Simulation summary

When the ligand transfer F* + BBr3 → Br* + BFBr2, which hands Br to a top Hf atom (originally bonded to 6 F) on amorphous HfF4 (1.39 nm² cell) is calculated with ωB97M-V//r²SCAN+rVV10 (remark: not checked against measurements; one site of one small amorphous model), the most strongly bound state energy found, relative to the isolated reactants is -1.02 eV and the reaction energy from the most strongly bound state found to the separated products is 0.53 eV. When the ligand transfer F* + HBr → Br* + HF, which hands Br to a top In atom (originally bonded to 6 F) on (01-12) surface of InF3 (surface unit cell of 1.17 nm²) is calculated with HSE06-D3(BJ)//r²SCAN+rVV10 (remark: not checked against measurements), the most strongly bound state energy found, relative to the isolated reactants is -1.73 eV and the reaction energy from the most strongly bound state found to the separated products is 1.06 eV. When the ligand transfer F* + Al(CH3)3 → CH3* + AlF(CH3)2, which hands CH3 to a top Al atom (originally bonded to 5 F) on α-AlF3(11-20) (1.39 nm² cell) is calculated with RPBE//r²SCAN+rVV10 (remark: not checked against measurements), the most strongly bound state energy found, relative to the isolated reactants is -1.43 eV and the reaction energy from the most strongly bound state found to the separated products is 1.21 eV. When the ligand transfer F* + SiHCl(CH3)2 → Cl* + SiHF(CH3)2, which hands Cl to a top Zr atom (originally bonded to 6 F) on β-ZrF4(100) surface (surface unit cell of 1.54 nm²) is calculated with rev-vdW-DF2//r²SCAN+rVV10 (remark: not checked against measurements), the most strongly bound state energy found, relative to the isolated reactants is -0.99 eV and the reaction energy from the most strongly bound state found to the separated products is 0.91 eV. When the ligand transfer F* + AlCl(CH3)2 → Cl* + AlF(CH3)2, which hands Cl to a top Hf atom (originally bonded to 5 F and 3 O) on fluorinated (-111) facet of m-HfO2 carrying 18.3 F per square nanometre (surface unit cell of 1.31 nm²) is calculated with ωB97M-V//r²SCAN+rVV10 (remark: not checked against measurements; the starting site has a lower form; the surface is metastable, as it has a lower form), the most strongly bound state energy found, relative to the isolated reactants is -1.76 eV. We ran HSE06-D3(BJ)//r²SCAN+rVV10 on the ligand transfer F* + SiI(CH3)3 → I* + SiF(CH3)3, which hands I to a top Zn atom (originally bonded to 4 F and 1 O) on surface-fluorinated wurtzite ZnO(10-10), θ(F) = 11.9 nm⁻² (surface unit cell of 1.34 nm²) (remark: not checked against measurements; the surface is metastable, as it has a lower form) and found that its most strongly bound state energy found, relative to the isolated reactants is -2.14 eV and its reaction energy from the most strongly bound state found to the separated products is 0.76 eV. We ran rev-vdW-DF2//r²SCAN+rVV10 on the ligand transfer F* + AlCl2(CH3) → Cl* + AlFCl(CH3), which hands Cl to a top Ga atom (originally bonded to 3 F and 2 O) on fluorinated β-Ga2O3(010) with 11.6 F/nm² (surface unit cell of 1.37 nm²) (remark: not checked against measurements; the surface is metastable, as it has a lower form) and found that its most strongly bound state energy found, relative to the isolated reactants is -2.82 eV and its reaction energy from the most strongly bound state found to the separated products is 2.18 eV. When the ligand transfer F* + BCl3 → Cl* + BFCl2, which hands Cl to a top Al atom (originally bonded to 3 N and 3 F) on F-covered AlN(0001) having three F atoms for each four uppermost Al (surface unit cell of 1.33 nm²) is calculated with r²SCAN+rVV10 (remark: not checked against measurements; the polar slab has an unscreened field), the most strongly bound state energy found, relative to the isolated reactants is -2.76 eV and the reaction energy from the most strongly bound state found to the separated products is 2.20 eV. When the ligand transfer F* + In(CH3)3 → CH3* + InF(CH3)2, which hands CH3 to a top Al atom (originally bonded to 4 F and 2 O) on amorphous AlOF (surface unit cell of 1.39 nm²) is calculated with rev-vdW-DF2//r²SCAN+rVV10 (remark: not checked against measurements; one site of one small amorphous model; the starting site has a lower form), the most strongly bound state energy found, relative to the isolated reactants is -1.84 eV and the reaction energy from the most strongly bound state found to the separated products is 2.79 eV. We ran RPBE//r²SCAN+rVV10 on the ligand transfer F* + SiCl4 → Cl* + SiFCl3, which hands Cl to a top Zn atom (originally bonded to 5 F) on ZnF2(110) (1.65 nm² cell) (remark: not checked against measurements) and found that its most strongly bound state energy found, relative to the isolated reactants is -0.31 eV and its reaction energy from the most strongly bound state found to the separated products is -0.23 eV.